{"compound": "the reaction SiHOH* → SiOH* + H* on Si-terminated tetragonal MoSi2(112)", "method": "harmonic transition-state theory on r2SCAN+rVV10//rev-vdW-DF2", "remark": "the same calculation in rev-vdW-DF2 missed its lab check on barriers; the surface itself rearranges", "log10 of the backward rate constant in s⁻¹ (300 °C, per site at unit coverages)": 4.4}
{"compound": "RhSi(011) surface process Si2H6* + Cl* → SiH3SiH2* + HCl* (terminating layer Si, MnP-type crystal, axis order b < a < c)", "method": "harmonic transition-state theory on RPBE//rev-vdW-DF2", "remark": "an adsorbate has partly split; further bonds break past the saddle", "log10 of the backward rate constant in s⁻¹ (300 °C, per site at unit coverages)": 4.1}
{"compound": "breakdown of surface-bound SiCl2SiCl3 to adsorbed SiCl3 and SiCl2 fragments on (010)-oriented ScSi (Sc/Si surface termination, unit cell edges c < a < b)", "method": "harmonic transition-state theory on RPBE//rev-vdW-DF2", "remark": "the program warned about an electronic state; only an estimate, as no saddle converged; further bonds break past the saddle", "log10 of the backward rate constant in s⁻¹ (300 °C, per site at unit coverages)": 2.1}
{"compound": "reaction Rh(acac)3* → Rh(CH3C(O)CC(CH3)O)(acac)2* + H* on Al/Rh-terminated RhAl(110)", "system": "acac: acetylacetonate", "method": "harmonic transition-state theory on rev-vdW-DF2", "remark": "this method missed its lab check on barriers; the surface itself rearranges; close to its periodic image, so may depend on the cell's size", "log10 of the backward rate constant in s⁻¹ (300 °C, per site at unit coverages)": -13.7}
{"compound": "the reaction CH3CH2CH3* → CH3CH2CH2* + H* on Ni-terminated δ-Ni2Si(100) (axes b < a < c)", "method": "harmonic transition-state theory on RPBE//rev-vdW-DF2", "log10 of the backward rate constant in s⁻¹ (300 °C, per site at unit coverages)": 9.4, "log10 of the reaction probability per collision from the gas (300 °C)": -11.9}
{"compound": "decomposition of surface-bound Si2 to 2 surface-bound silicon atoms on the Ru(10-15) facet", "method": "harmonic transition-state theory on rev-vdW-DF2", "remark": "this method missed its lab check on barriers", "log10 of the backward rate constant in s⁻¹ (300 °C, per site at unit coverages)": 4.4}
{"compound": "formation of 2 SiH3* from Si2H6* on Mo(110) at a precoverage of 4.5 N(CH3)2 nm⁻²", "system": "1.12 nm² cell", "method": "harmonic transition-state theory on rev-vdW-DF2", "remark": "this method missed its lab check on clean surfaces' barriers; the layer rearranges into a higher form than its reference, and a lower one may exist; only an estimate, as no saddle converged", "log10 of the backward rate constant in s⁻¹ (300 °C, per site at unit coverages)": -20.1}
{"compound": "splitting of Co(CO)3(NO)* into co-products Co(CO)2(NO)* and CO* on the (0001) face of cobalt", "method": "harmonic transition-state theory on RPBE//rev-vdW-DF2", "remark": "it probably has a faster way to split; no saddle, as the path falls straight to the products", "log10 of the backward rate constant in s⁻¹ (300 °C, per site at unit coverages)": -0.8, "log10 of the reaction probability per collision from the gas (300 °C)": -6.6}